Bi₂OS₂ (100) surface (space group C2/m) by r2SCAN+rVV10 → E_vac − E_VBM 5.4 eV